{"formula": "C8H14Br2N2O2", "sg": "P21/c", "xc": "r2SCAN + spin-orbit coupling", "VB spin splitting [meV]": 0.00, "valence-band spin-splitting coefficient α [eV Å]": 0.00, "conduction-band spin splitting Δc [meV]": 0.00, "k-linear conduction-band spin-splitting coefficient [eV Å]": 0.00}
{"formula": "intermetallic Ta₅W₆Mo", "sg": "Immm, orthorhombic", "xc": "DFT (r2SCAN)", "Fermi-level DOS projected onto Ta 5d orbitals (per eV per Ta atom)": 0.38, "Fermi-level DOS projected onto W 5d orbitals (per eV per W atom)": 0.51, "Fermi-level DOS projected onto Mo 4d orbitals (per eV per Mo atom)": 0.28}
{"formula": "intermetallic Y₂RhSn₂", "sg": "C2/m, monoclinic", "xc": "DFT (r2SCAN)", "average imaginary part of the interband relative permittivity (800–2500 nm)": 26}
{"formula": "calcium iron oxide (Ca₂Fe₂O₅)", "sg": "Pnma, orthorhombic", "xc": "r2SCAN+U shifted to the HSE06 gap", "n∞": 2.03, "clamped-ion dielectric permittivity ε(∞)": 4.14, "n(589 nm)": 2.11, "long-wavelength refractive-index anisotropy": 0.032, "birefringence (λ = 589 nm)": 0.035, "Abbe number Vd": 18}
{"formula": "calcium lanthanum selenide (Ca₂LaSe₃)", "sg": "P3̄m1, trigonal", "xc": "r2SCAN+rVV10", "minimum Ca–Se interatomic distance [Å]": 2.95, "minimum La–Se interatomic distance [Å]": 3.05}
{"formula": "tantalum vanadium iridium germanide (TaVIr₂Ge₂)", "sg": "Pm, monoclinic", "xc": "hybrid DFT (HSE06)", "theoretical minimum direct band gap [eV]": 1.46, "theoretical electronic band gap Eg with SOC included [eV]": 1.20, "theoretical minimum vertical band gap in the presence of SOC [eV]": 1.44}
{"formula": "Rb₂CdAsH", "sg": "P2₁/m, monoclinic", "xc": "r2SCAN+rVV10 shifted to the HSE06 gap", "n∞": 2.37, "clamped-ion dielectric permittivity ε(∞)": 5.64, "n(589 nm)": 2.89, "long-wavelength refractive-index anisotropy": 0.460, "birefringence (λ = 589 nm)": 0.949, "E_onset (direct absorption, α = 1/μm) [eV]": 2.25}
{"formula": "intermetallic La₂Y₃Ru₂", "sg": "C2/m, monoclinic", "xc": "DFT (r2SCAN)", "ΔEf [eV per atom]": -0.3}
{"formula": "ScFe2C2", "sg": "Fddd", "xc": "DFT (r2SCAN)", "per-atom electron population of the occupied Sc(3d) states": 1.8, "scandium 3d band centre (filled states only, Fermi level at zero) [eV]": -3.06, "per-atom electron population of the occupied Fe(3d) states": 6.7, "iron 3d band centre (filled states only, Fermi level at zero) [eV]": -2.73, "per-atom electron population of the occupied C(2p) states": 3.4, "carbon 2p band centre (filled states only, Fermi level at zero) [eV]": -5.14}
{"formula": "palladium iridium selenide (Pd₅IrSe₁₂)", "sg": "C2/m, monoclinic", "xc": "r2SCAN+rVV10", "mean Pd Bader volume [Å³]": 15.5, "mean Ir Bader volume [Å³]": 17.4, "mean Se Bader volume [Å³]": 23.4}
{"formula": "titanium molybdenum manganese boride (TiMo₃Mn₂B₄)", "sg": "Amm2, orthorhombic", "xc": "DFT (r2SCAN)", "bulk resistivity times mean free path along the axis where the product is largest [×10⁻¹⁶ Ω m²]": 29.4}
{"formula": "indium rhenium oxide (In₆ReO₁₂)", "sg": "R3̄, rhombohedral", "xc": "DFT (r2SCAN)", "AFM–PM transition temperature TN [K]": 4.2, "magnetic ordering temperature in the mean-field approximation [K]": 5.6, "θCW [K]": -3.3, "spin-wave bandwidth [meV]": 3.5, "spin-wave velocity vsw (maximum) [km/s]": 1.6, "minimum spin-wave velocity [km/s]": 1.2}
{"formula": "intermetallic Mg₃Au₂Ga", "sg": "P4/mmm, tetragonal", "xc": "DFT (r2SCAN)", "absorptive part of the interband relative permittivity at 0.5 eV": 99, "absorptive part of the interband relative permittivity at 0.75 eV": 52, "absorptive part of the interband relative permittivity at 1 eV": 57, "absorptive part of the interband relative permittivity at 1.25 eV": 35, "absorptive part of the interband relative permittivity at 1.5 eV": 20, "absorptive part of the interband relative permittivity at 2 eV": 7.6}
{"formula": "Cs₃Pu₃SbS₈", "sg": "R3̄m, rhombohedral", "xc": "r2SCAN+rVV10", "Fermi-level DOS projected onto Pu 6d orbitals (per eV per Pu atom)": 0.035, "Fermi-level DOS projected onto Pu 5f orbitals (per eV per Pu atom)": 2.92, "Fermi-level DOS projected onto Sb 5s orbitals (per eV per Sb atom)": 0.014, "Fermi-level DOS projected onto Sb 5p orbitals (per eV per Sb atom)": 0.004, "Fermi-level DOS projected onto S 3p orbitals (per eV per S atom)": 0.037}
{"formula": "sodium lithium indium fluoride (Na₂LiInF₆)", "sg": "P2₁/c, monoclinic", "xc": "DFT (r2SCAN)", "E(VB) − E(VB−1) [eV]": 0.00}
{"formula": "Sc4Ge2N", "sg": "I4/mmm", "xc": "DFT (r2SCAN)", "mean atomic volume [Å3/atom]": 18}
{"formula": "Tl₂TcBr₂F₄", "sg": "C2/m, monoclinic", "xc": "r2SCAN+rVV10", "theoretical E_gap [eV]": 2.0}
{"formula": "intermetallic W₃Mo", "sg": "R3̄m, rhombohedral", "xc": "DFT (r2SCAN)", "average net Bader charge per W atom [e]": -0.05, "average net Bader charge per Mo atom [e]": 0.16}
{"formula": "G-phase Sc₆Co₁₆Si₇", "xc": "DFT (r2SCAN)", "plasma frequency [eV]": 1.44, "rms electron group velocity at EF [×10⁵ m/s]": 1.18, "λ × ρ0 [×10⁻¹⁶ Ω m²]": 31.9}
{"formula": "YPdCu4", "sg": "F-43m", "xc": "DFT (r2SCAN)", "spectral position of the reflectivity minimum [nm]": 570, "dip reflectivity R_dip [%]": 49}
{"formula": "nickel palladium germanide (NiPdGe)", "sg": "P4/nmm, tetragonal", "xc": "DFT (r2SCAN)", "shear modulus of elasticity [GPa]": 57.6, "modulus of elasticity in tension [GPa]": 156, "Poisson's ratio ν": 0.35, "calculated density [g/cm³]": 9.75, "bulk modulus B [GPa]": 176, "universal elastic anisotropy (AU)": 0.62, "measured": "density = 9.74 g/cm³ (PbFCl type, X-ray density, X-ray diffraction)"}
{"formula": "intermetallic LaGa₂", "sg": "I4₁/amd, tetragonal", "xc": "DFT (r2SCAN)", "lightness (L*)": 74, "a*": -1, "b* (CIELAB color)": 0.00, "chroma (C*ab)": 1}
{"formula": "aluminum tin sulfide (Al₂Sn₂S₅)", "sg": "Pna2₁, orthorhombic", "xc": "DFT (r2SCAN)", "bulk elastic modulus [GPa]": 26}
{"formula": "Gd₂CBr", "sg": "P6₃/mmc, hexagonal", "xc": "DFT (r2SCAN)", "per-atom electron population of the occupied Gd(5d) states": 2.0, "gadolinium 5d band centre (filled states only, Fermi level at zero) [eV]": -3.01, "per-atom electron population of the occupied Gd(4f) states": 7.0, "gadolinium 4f band centre (filled states only, Fermi level at zero) [eV]": -5.43, "per-atom electron population of the occupied C(2p) states": 3.3, "carbon 2p band centre (filled states only, Fermi level at zero) [eV]": -2.29}